Calculated properties

According to HSE03, a Ta-for-Hf substitution (TaHf) in IrHfCa in P4/nmm, no. 129 (1 in 8) has a density of states N(E) averaged over approximately E_F ± 0.4 eV of 0.783 states/eV per atom.
At the rVV10 level, AgBrCl in P21/m (remark: without LO-TO splitting) shows a highest phonon wavenumber at q = 0 (without LO–TO splitting) of 225 cm-1.
According to HSE06, MoTa2Si2(100) in P4/mbm, no. 127 (6.5 Å film) (remark: doubtful: it includes the strain energy of another functional's geometry) has a surface formation energy of 2.6 J/m2.
At the HSE06 level, a P-for-Te substitution (PTe) in TlMgKSiTe4 in I222, no. 23 (1 in 16) shows a substitutional energy of 1.8 eV.
According to HISS, a film with its surfaces parallel to the (100) planes of AlGa2Ta (about 11 Å thick ({110} on the underlying tetragonal axes), with Cd for the outermost Al) has a density of states N(E) averaged over approximately E_F ± 0.2 eV of 0.355 states/eV per atom.
According to MACE-MPA-0 (machine-learned potential), NaAsS2(001) in C2/c, no. 15 (13.7 Å film) has a surface formation energy of 0.1 J/m2.
According to r2SCAN, PtCo3Nb4Ge4 in Pm, no. 6 has a volume per atom of 14 Å³ per atom.
According to r2SCAN, the (010) surface of La2CoMnO6 in P21/c (10.8 Å film) has an ionization potential (IP) of 4.9 eV.
At the PBEsol level, the (10-10) surface of Sc3Pd2Zn3 in P-62m (17.9 Å film) shows a calculated bandgap of 0.0 eV.
According to r2SCAN, a film with its surfaces parallel to the (10-11) planes of Ni6Nb2Ta5 (about 8 Å thick (on the ordered crystal's own axes), with Ti for the outermost Nb) has a magnetic moment of 0.1 μB per atom.
According to LAK, Ta2LaSi2C in P4/mmm, no. 123 has a calculated bandgap of 0.0 eV.
According to r2SCAN+rVV10, Br substituting for S in Ni5GeS2 in I4/mmm (1 in 8) (remark: doubtful: the cells may be in different spin or electronic states, so their differences needn't come from the stated change) has a density of states N(E) averaged over approximately E_F ± 0.4 eV of 0.530 states/eV per atom and a total spin magnetic moment of the cell of 5.095 μ_B.
At the HISS+SOC level, AlGa4P4Sb(010) in Cm, no. 8 (3.9 Å film) shows a calculated bandgap of 2.7 eV.
At the rev-vdW-DF2 level, CdSnSCl2 in Cmcm shows a volume per atom of 25 Å³ per atom.
At the rev-vdW-DF2 level, SnW3S7Se in P3m1, no. 156 shows a density of states N(E) averaged over approximately E_F ± 0.4 eV of 0.079 states/eV per atom.
At the PBEsol level, a neutral Zr vacancy in Zr2MoSi6 in C222 (36-atom cell, from the pure elements) shows a formation energy E_f of 4.2 eV.